* orthorhombic lanthanum iridium oxide (La3IrO7) (space group Cmcm): r2SCAN (on a learned potential's structures, which DFT didn't relax again where its forces were small, with any size correction from that potential's own relaxations) (remark: here with no correction for the supercell's size) migration barrier for O by vacancies in all three directions 0.99 eV
* kusachiite (copper bismuth oxide), ion: O, by: vacancy, directions: 3: r2SCAN+U (on a learned potential's structures, which DFT didn't relax again where its forces were small, with any size correction from that potential's own relaxations) (remark: here with no correction for the supercell's size) migration barrier for O by vacancies in all three directions 0.68 eV